DFT results

| Crystal | Symmetry | Case | Method | Remark | Result |
|---|---|---|---|---|---|
| InP | F-43m | N on P's site at the In core of the 30° Shockley partial, Burgers vector 1/6⟨112⟩, line along ⟨110⟩, glide plane (111), core structure: glide set, with its core atoms paired along the line, one defect per 16.7 Å of line | DFT-r2SCAN | - | distance from N to its nearest atom (at the core, charge 0) 2.19 Å; Löwdin charge of N (at the core, charge 0) -0.82 e; distance of its best site from the core's centre (charge 0) 3.3 Å; excess Voronoi volume of its best site in the clean core (charge 0) -0.6 % |
| BP | F$\bar{4}$3m | N on P's site at the P core of the 30° Shockley partial, Burgers vector 1/6⟨112⟩, line along ⟨110⟩, glide plane (111), core structure: glide set, with its core atoms paired along the line, one defect per 12.8 Å of line | DFT-r2SCAN | - | distance from N to its nearest atom (in the bulk, charge 0) 1.70 Å; Löwdin charge of N (in the bulk, charge 0) -0.29 e; relaxation volume (in the bulk, charge 0) -12.7 Å³ |
| Ge | Fd-3m | interstitial N at the Lomer edge dislocation, Burgers vector 1/2⟨110⟩, line along ⟨110⟩, glide plane (001), core structure: 5/7 ring, one defect per 16.1 Å of line | DFT-r2SCAN | the crystal between the cell's cores is strongly sheared | distance from N to its nearest atom (in the bulk, charge +1) 1.81 Å; Löwdin charge of N (in the bulk, charge +1) -0.83 e |